First-principles data

1. SbSe$_2$ (C2/m, monoclinic): r²SCAN+rVV10 Δa/a$_0$ in percent at a ΔV/V$_0$ of 1% 0.53, percentage b-axis strain at 1% volumetric strain 0.19, Δc/c (%) per 1% ΔV/V 0.50
2. La$_3$CuGeSe$_7$ (P6$_3$, hexagonal): r²SCAN+rVV10 Δa/a$_0$ in percent at a ΔV/V$_0$ of 1% 0.32, Δc/c (%) per 1% ΔV/V 0.36
3. Aurivillius-phase SrBi$_2$Ta$_2$O$_9$ (Cmc2$_1$, orthorhombic): DFT (r2SCAN) Δa/a$_0$ in percent at a ΔV/V$_0$ of 1% 0.53, percentage b-axis strain at 1% volumetric strain 0.17, Δc/c (%) per 1% ΔV/V 0.29
4. AuCrTe4 (P2/m): r²SCAN+rVV10 Δa/a$_0$ in percent at a ΔV/V$_0$ of 1% 0.46, percentage b-axis strain at 1% volumetric strain 0.09, Δc/c (%) per 1% ΔV/V 0.45
5. inverse perovskite Ba$_3$GeO (Pnma, orthorhombic): r²SCAN+rVV10 Δa/a$_0$ in percent at a ΔV/V$_0$ of 1% 0.39, percentage b-axis strain at 1% volumetric strain 0.34, Δc/c (%) per 1% ΔV/V 0.27
6. Mo$_2$N (P6$_3$/mmc, hexagonal): DFT (r2SCAN) (remark: In frozen waves, with the same functional and other k-points, the mode nearest to the one at 31i cm⁻¹ lies at 11, so that frequency is doubtful) Δa/a$_0$ in percent at a ΔV/V$_0$ of 1% 0.33, Δc/c (%) per 1% ΔV/V 0.34
7. GaAl$_3$N$_4$ (Pm, monoclinic): DFT (r2SCAN) Δa/a$_0$ in percent at a ΔV/V$_0$ of 1% 0.35, percentage b-axis strain at 1% volumetric strain 0.33, Δc/c (%) per 1% ΔV/V 0.32
8. LaBi$_5$O$_9$ (Cm, monoclinic): r²SCAN+rVV10 Δa/a$_0$ in percent at a ΔV/V$_0$ of 1% 0.55, percentage b-axis strain at 1% volumetric strain 0.10, Δc/c (%) per 1% ΔV/V 0.31
9. YbCoGe$_2$ (Cmcm, orthorhombic): DFT (r2SCAN) Δa/a$_0$ in percent at a ΔV/V$_0$ of 1% 0.45, percentage b-axis strain at 1% volumetric strain 0.20, Δc/c (%) per 1% ΔV/V 0.35
10. CrB-type VB: DFT (r2SCAN) Δa/a$_0$ in percent at a ΔV/V$_0$ of 1% 0.37, percentage b-axis strain at 1% volumetric strain 0.32, Δc/c (%) per 1% ΔV/V 0.31
11. Sb$_2$Te$_2$Se (R3m, rhombohedral): r²SCAN+rVV10 Δa/a$_0$ in percent at a ΔV/V$_0$ of 1% 0.17, Δc/c (%) per 1% ΔV/V 0.66
12. ScAlO$_3$ perovskite: DFT (r2SCAN) Δa/a$_0$ in percent at a ΔV/V$_0$ of 1% 0.24, percentage b-axis strain at 1% volumetric strain 0.44, Δc/c (%) per 1% ΔV/V 0.32
13. LaRuGe (P4/nmm, tetragonal): DFT (r2SCAN) Δa/a$_0$ in percent at a ΔV/V$_0$ of 1% 0.18, Δc/c (%) per 1% ΔV/V 0.65
14. La$_3$Ni (Pnma, orthorhombic): DFT (r2SCAN) Δa/a$_0$ in percent at a ΔV/V$_0$ of 1% 0.35, percentage b-axis strain at 1% volumetric strain 0.52, Δc/c (%) per 1% ΔV/V 0.12
15. Ag$_2$Ga$_2$SeS$_3$ (C2, monoclinic): DFT (r2SCAN) Δa/a$_0$ in percent at a ΔV/V$_0$ of 1% 0.38, percentage b-axis strain at 1% volumetric strain 0.34, Δc/c (%) per 1% ΔV/V 0.23
16. NbS (P-6m2): DFT (r2SCAN) Δa/a$_0$ in percent at a ΔV/V$_0$ of 1% 0.38, Δc/c (%) per 1% ΔV/V 0.23
17. orthorhombic B$_2$Ir$_2$Tb (Fddd): DFT (r2SCAN) Δa/a$_0$ in percent at a ΔV/V$_0$ of 1% 0.53, percentage b-axis strain at 1% volumetric strain 0.25, Δc/c (%) per 1% ΔV/V 0.21
18. Ag$_2$HgSiSe$_4$ (I-42m, tetragonal): r²SCAN+rVV10 Δa/a$_0$ in percent at a ΔV/V$_0$ of 1% 0.35, Δc/c (%) per 1% ΔV/V 0.29
19. chalcopyrite MgSnAs2 (I-42d): r²SCAN+rVV10 Δa/a$_0$ in percent at a ΔV/V$_0$ of 1% 0.34, Δc/c (%) per 1% ΔV/V 0.33
20. Sb$_2$Te$_2$S (R-3m, rhombohedral): r²SCAN+rVV10 Δa/a$_0$ in percent at a ΔV/V$_0$ of 1% 0.15, Δc/c (%) per 1% ΔV/V 0.70
21. Cu$_2$O (Imma, orthorhombic): DFT (r2SCAN) Δa/a$_0$ in percent at a ΔV/V$_0$ of 1% 0.15, percentage b-axis strain at 1% volumetric strain 0.00, Δc/c (%) per 1% ΔV/V 0.85
22. stannite Ag$_2$CdSnSe$_4$: r²SCAN+rVV10 Δa/a$_0$ in percent at a ΔV/V$_0$ of 1% 0.35, Δc/c (%) per 1% ΔV/V 0.30
23. CaTiN$_2$ (Pmmn, orthorhombic): DFT (r2SCAN) Δa/a$_0$ in percent at a ΔV/V$_0$ of 1% 0.81, percentage b-axis strain at 1% volumetric strain -0.13, Δc/c (%) per 1% ΔV/V 0.32
24. LaNi (Cmcm, orthorhombic): DFT (r2SCAN) Δa/a$_0$ in percent at a ΔV/V$_0$ of 1% 0.24, percentage b-axis strain at 1% volumetric strain 0.77, Δc/c (%) per 1% ΔV/V -0.01